DFT results

## BaTiO₃ perovskite with 2 N on O sites and 1 oxygen vacancy per 8 f.u., 0 K clamped monodomain response, lowest-energy atomic arrangement found, zero-stress geometry in P1, axes apc ≤ bpc ≤ cpc
DFT-PBEsol results
remark: the same calculation in r2SCAN+rVV10 missed its lab check; functionals disagree over twofold along one direction; the cell is polar, so this may be a frozen ferroelectric's response
minimum principal static relative permittivity: 32.4
intermediate principal static dielectric constant: 49.5
maximum static dielectric eigenvalue ε_max: 271

## ferroelectric lithium tantalate, point defect Ni_Ta, growth conditions chosen to minimise the dopant's formation energy, chemical potentials of -1.31 eV (Ni) and -8.51 eV (Ta) referenced to the elements
r2SCAN with HSE06 band edges results
remark: not checked against measurements
formation energy at the VBM for charge state +3: 0.30 eV
formation energy at the VBM for charge state +2: 1.21 eV
formation energy at the VBM for charge state +1: 2.38 eV
formation energy at the VBM for charge state 0: 3.82 eV
formation energy at the VBM for charge state -1: 5.05 eV
formation energy at the VBM for charge state -2: 7.29 eV

## amorphous gallium zinc oxide with an atomic Ga:Zn ratio of 1:2, O atom (bonded to 1 Ga and 3 Zn; 3.71 Å from the defect) at interstitial H (charge -1; as a hydroxyl; nearest metals Ga at 2.4 Å, Zn at 2.4 Å, Zn at 2.5 Å, Zn at 2.6 Å and Zn at 2.7 Å)
DFT-r2SCAN results
remark: not checked against measurements; a learned potential made the glass; metals trap two of the electrons, and in HSE06 such forms are almost never as stable as charge +1; without the cell's charged background, about 0.2 eV higher per unit of positive charge; with the core hole its sign may differ
ΔEB(O 1s, initial state) with respect to the pristine-film O average: 0.24 eV
initial-state O 1s core-level binding energy shift relative to the same atom in the defect-free structure: 0.24 eV

## bare monoclinic ZrO2(-111), F atom (bonded to Cl) of intact adsorbed ClF3, coverage 0.75 per nm²
r2SCAN ΔSCF on r2SCAN+rVV10 geometries results
remark: its lab check passed, but had no case like this; at best metastable, as a reacted form is lower; less sure, as electrons probably drifted into a level that the hole pulls down
F 1s core ionization energy (relative to the vacuum level of the surface with no adsorbate, calibrated using one experimental peak): 689.27 eV

## zircon (ZrSiO₄), F_O–Y_Zr center, global-minimum configuration found for each charge state
DD-r2SCAN results
remark: not checked against measurements
relaxation volume for q = +1, EF at the VBM: 9.9 Å3
relaxation volume in charge state +1 with the Fermi level at the conduction band minimum: 14.2 Å3

## rhombohedral LaAlO3 (space group R-3c), interstitial W
r2SCAN with HSE06 band edges results
remark: a lower state may be missing
ZPL (e⁻ capture at q = +3): 2.70 eV
Franck–Condon shift for electron capture at charge +3: 1.67 eV
average phonon energy ⟨ħω⟩ for electron trapping at a defect of charge +3: 39 meV
classical barrier height Eb for radiationless electron capture at defect charge +3: 0.16 eV
emission linewidth at room temperature for electron capture by the +3 charge state: 0.75 eV

## H-terminated Si(110) (apart from the reaction site), band of the bend of SiH bonded to three Si (the higher in wavenumber of 2 such; 2 modes per cell) at the reacting site after the step Si2H6(g) → SiH3* + SiH3* (at two bonded surface atoms (bare Ge and bare Ge)), computational cell 1.3 nm² in area
r2SCAN+rVV10 results
remark: not checked against measurements; the product may have lower forms
IIR per cell (E ⊥ surface): 0.0 km/mol

## interstitial O near the a-Al₂O₃/a-InGaZnO₄ interface, 2.3 Å deep in amorphous Al₂O₃ measured from interface 1, +1 state with 1 Al, 1 In and 1 O neighbours, -2 state with 2 Al and 1 In neighbours
DFT-r2SCAN results
remark: one site in one model; includes a wider rearrangement of the stack; the defect moves or rebonds away from this site; not converged with the cell's size; its depth differs with its charge; the same calculation in HSE06 missed its lab check
disproportionation energy U_eff for 2 D^q → D^(q+1) + D^(q−1), q = -1: 0.10 eV

## BP (F-43m) with Be on 3.12% of the B sites (1.3×10²¹ cm⁻³), periodic array of neutral dopants, at the undoped r2SCAN lattice, no spin-orbit coupling
DFT-r2SCAN results
remark: the same calculation in HSE06 missed its lab check
calculated Eg(doped) − Eg(undoped), taken between host-like band edges: -0.069 eV

## hexagonal lanthanum oxide (space group P3̄m1, No. 164), point defect Ga_La
DD-RSH-CAM results
closest gallium–oxygen distance, charge state -2: 2.04 Å
magnitude of the Ga displacement from its lattice site for defect charge -2: 0.53 Å

## Pbcn GeO₂ (110) slab model (α-PbO₂ prototype, 4 cation layers, no substrate), reference cell for hkl: 4.3 × 5.3 × 4.8 Å, adsorbate loading per face: 2 HF per 33 Å²
r2SCAN+rVV10 results
remark: not checked against measurements; sensitive to the arrangement of H
unsigned vacuum potential jump ΔV_vac between opposite faces: 0.00 eV
Δ(E_vac − E_VBM) relative to the bare film (bulk VBM, mean of the two faces): 0.30 eV

## rock salt GaN with Zn on 12.5% of the cation sites and W on 4.17% of the cation sites, stress-free, one quasi-random Ga40Zn6W2N48 cell
HSE06 on r2SCAN+rVV10 geometries results
remark: not checked against measurements
VBM relative to wurtzite, aligned at the anions: -0.44 eV
conduction band minimum relative to that of the wurtzite phase, anion-aligned: -0.25 eV

## an O vacancy near the interface of monoclinic HfO2(001) on amorphous SiO2, 1.5 Å into the monoclinic HfO2 from interface 1
DFT-HSE06 results
remark: one site in one model; a metastable level; the defect moves or rebonds away from this site; this method missed its lab check
(+2/+1) charge transition level above the VBM of monoclinic HfO₂: 4.26 eV
(-1/-2) charge transition level above the VBM of monoclinic HfO₂: 5.21 eV

## O vacancy near the amorphous HfO₂/amorphous InGaZn₄O₇ interface, 0.6 Å into the amorphous InGaZn4O7 from interface 1, total charge +1, reaction: H in the O vacancy → the vacancy + H on a nearby anion
HISS results
remark: one path at one site in one model; the vacancy has moved by the end; not checked against measurements
reverse activation energy: 0.12 eV
reaction energy, ΔE: 1.03 eV

## amorphous mixed oxide of indium, gallium and zinc in the atomic proportions 2:3:1, O atom (bonded to 3 In and 1 Zn at 1.98 to 2.20 Å), quenched, defect-free, sample ID 5
HSE06 on r2SCAN geometries results
remark: such values missed their lab check; a learned potential made the glass
C_Q (e²qQ/h) of ¹⁷O: -2.04 MHz

## NH₃ on the Rh(211) surface at a hexafluoroacetylacetonate precoverage of 1.7 nm⁻², 1.78 nm² cell, hfac: hexafluoroacetylacetonate
rev-vdW-DF2 results
remark: this method missed its lab check on clean surfaces; the layer has a lower arrangement that the search missed; the search may have missed a lower arrangement of the layer
adsorption energy ΔE_ads (exothermic negative): -1.64 eV